Calculated properties

Ho5In3 (P63/mcm); r²SCAN; number of 5d electrons per holmium atom in filled states 1.9; mean energy of the filled holmium 5d states measured from the Fermi level -1.24 eV; number of 5s electrons per indium atom in filled states 1.2; mean energy of the filled indium 5s states measured from the Fermi level -5.40 eV; number of 5p electrons per indium atom in filled states 2.5; mean energy of the filled indium 5p states measured from the Fermi level -1.36 eV
CaHfO3 (calcium hafnium oxide) (I4/mcm); r²SCAN; number of 5d electrons per hafnium atom in filled states 1.8; normalized first moment of the occupied Hf 5d projected density of states about the VBM -3.01 eV; number of 2p electrons per oxygen atom in filled states 5.1; normalized first moment of the occupied O 2p projected density of states about the VBM -1.90 eV
barysilite Pb8MnSi6O21; r2SCAN+U; number of 3p electrons per silicon atom in filled states 0.9; normalized first moment of the occupied Si 3p projected density of states about the VBM -5.07 eV; number of 2p electrons per oxygen atom in filled states 5.1; normalized first moment of the occupied O 2p projected density of states about the VBM -3.42 eV
TaV2Sn (P4/mmm); r²SCAN; number of 5d electrons per tantalum atom in filled states 4.2; mean energy of the filled tantalum 5d states measured from the Fermi level -2.14 eV; number of 3d electrons per vanadium atom in filled states 4.0; mean energy of the filled vanadium 3d states measured from the Fermi level -1.75 eV; number of 5s electrons per tin atom in filled states 1.3; mean energy of the filled tin 5s states measured from the Fermi level -8.81 eV
NbNi4As2 (P42/mnm); r²SCAN; number of 4d electrons per niobium atom in filled states 4.5; mean energy of the filled niobium 4d states measured from the Fermi level -2.62 eV; number of 3d electrons per nickel atom in filled states 8.9; mean energy of the filled nickel 3d states measured from the Fermi level -2.11 eV; number of 4s electrons per arsenic atom in filled states 1.5; mean energy of the filled arsenic 4s states measured from the Fermi level -13.03 eV
Zr4FeCoAs2 (Pm); r²SCAN; number of 4d electrons per zirconium atom in filled states 3.1; mean energy of the filled zirconium 4d states measured from the Fermi level -2.04 eV; number of 3d electrons per iron atom in filled states 6.7; mean energy of the filled iron 3d states measured from the Fermi level -2.27 eV; number of 3d electrons per cobalt atom in filled states 7.9; mean energy of the filled cobalt 3d states measured from the Fermi level -1.78 eV
Ni15AlSi4 (P4/mmm); r²SCAN; number of 3d electrons per nickel atom in filled states 8.9; mean energy of the filled nickel 3d states measured from the Fermi level -2.17 eV; number of 3p electrons per aluminum atom in filled states 2.4; mean energy of the filled aluminum 3p states measured from the Fermi level -4.40 eV; number of 3p electrons per silicon atom in filled states 3.0; mean energy of the filled silicon 3p states measured from the Fermi level -5.12 eV
CuIrF6 (P-1); r2SCAN+U; number of 3d electrons per copper atom in filled states 9.1; normalized first moment of the occupied Cu 3d projected density of states about the VBM -4.15 eV; number of 5d electrons per iridium atom in filled states 6.4; normalized first moment of the occupied Ir 5d projected density of states about the VBM -3.27 eV; number of 2p electrons per fluorine atom in filled states 5.6; normalized first moment of the occupied F 2p projected density of states about the VBM -4.78 eV
C18H12CoN2S2 (P21/c); r2SCAN+rVV10; number of 2p electrons per carbon atom in filled states 2.6; normalized first moment of the occupied C 2p projected density of states about the VBM -6.03 eV; number of 3p electrons per sulfur atom in filled states 4.4; normalized first moment of the occupied S 3p projected density of states about the VBM -3.19 eV
CeB2C2 (P4/mbm); r²SCAN; number of 5d electrons per cerium atom in filled states 1.8; mean energy of the filled cerium 5d states measured from the Fermi level -4.12 eV; number of 4f electrons per cerium atom in filled states 1.2; mean energy of the filled cerium 4f states measured from the Fermi level -0.55 eV; number of 2p electrons per boron atom in filled states 2.2; number of 2p electrons per carbon atom in filled states 3.3
C7H7ClN2 (Cc); r2SCAN+rVV10; number of 3p electrons per chlorine atom in filled states 5.7; normalized first moment of the occupied Cl 3p projected density of states about the VBM -0.48 eV
Sr2NiGe3 (Fmmm); r²SCAN; number of 3d electrons per nickel atom in filled states 9.0; mean energy of the filled nickel 3d states measured from the Fermi level -1.58 eV; number of 4s electrons per germanium atom in filled states 1.5; mean energy of the filled germanium 4s states measured from the Fermi level -8.51 eV; number of 4p electrons per germanium atom in filled states 3.3; mean energy of the filled germanium 4p states measured from the Fermi level -2.50 eV